{"compound": "(110)-oriented eta-Zr3Zn3O surface", "method": "r2SCAN", "surface energy σ [J/m²]": 1.68}
{"compound": "KSCN", "space_group": "Pbcm", "system": "(012) surface", "method": "r²SCAN+rVV10", "surface energy σ [J/m²]": 0.26}
{"compound": "(110)-oriented Mg6Ni16Si7 surface", "space_group": "Fm-3m", "system": "NM calculation", "method": "r2SCAN", "surface energy σ [J/m²]": 1.89}
{"compound": "Pr2Zr2O7", "space_group": "Fd-3m", "system": "(110) surface", "method": "r2SCAN", "surface energy σ [J/m²]": 1.40}